When K₂HfRuO₆ [Fm3̄m] is calculated with BLYP, the density of states within about 0.2 eV of the Fermi level is 0.512 states/eV per atom and the largest spin moment on one atom is 0.000 μB.
When ordered In₀.₇₅Ga₀.₂₅P₀.₂₅As₀.₇₅ [P3m1] is calculated with r2SCAN, the lowest optical phonon at the zone centre (negative if imaginary) is 38.82 cm⁻¹.
We ran PBEsol on WRu5N3 [P3m1] and found that its lowest optical phonon at the zone centre (negative if imaginary) is -48.83 cm⁻¹.
When ordered Mg₀.₅Cd₀.₅Se₀.₅S₀.₅ [Pmm2] is calculated with PBEsol (remark: doubtful), the static dielectric constant is 30.1.
We ran PET-OMAD-S (machine-learned potential) on PdSn2 [Fm-3m] (-1.5% uniaxial strain along [001]) and found that its lowest optical phonon at the zone centre (negative if imaginary) is 127.3 cm⁻¹.
We ran r2SCAN on ordered In₀.₂Ga₀.₈P₀.₄Sb₀.₆ [R3m] (at 4 GPa) and found that its lattice constant a is 4.130 Å, its lattice constant c is 50.67 Å, its density is 5.463 g/cm³, its mean distance to the nearest neighbour is 2.453 Å, its shortest distance from In to its first shell of neighbours is 2.524 Å and its longest distance from In to its first shell of neighbours is 2.774 Å.
When BaMgO₂ [P4/nmm] is calculated with PBEsol, the lattice constant a is 3.919 Å, the lattice constant c is 7.733 Å, the density is 5.414 g/cm³, the mean distance to the nearest neighbour is 2.175 Å and the shortest distance from Mg to another atom is 2.029 Å.
When WZ GaAs (-3% isotropic strain within the (112̄0) plane) is calculated with LDA, the energy relative to the unstrained cell is 20.31 meV/atom and the mean in-plane stress, positive in tension is -4.986 GPa.
When Se₂S [C2] (+2.4% isotropic strain within the (010) plane) is calculated with HSE06+D3(BJ), the calculated smallest direct gap is 2.044 eV.
Experiment gives Zr2Al3 (Fdd2) a density of 4.7 g/cm³ (X-ray density). When Zr₂Al₃ [P4/m] is calculated with r2SCAN, the lattice constant a is 6.657 Å, the lattice constant c is 4.190 Å, the density is 4.712 g/cm³ and the mean distance to the nearest neighbour is 2.852 Å.
When Ba₃NiO₄ [R3̄c] is calculated with r2SCAN+rVV10, the largest spin moment on one atom is 1.369 μB.
When Ru3Pt [Pm-3m] is calculated with PBEsol (remark: doubtful), the energy of mixing from Pt and Ru in the Fm-3m structure is -19.14 meV/atom.